Calculated properties

[r2SCAN+rVV10] Sc5Hf5Si6 in Amm2: incompressibility = 112 GPa
[r2SCAN meta-GGA] Sr3In2O6 in Pmc21: net magnetic moment μ = 0.00 μB per atom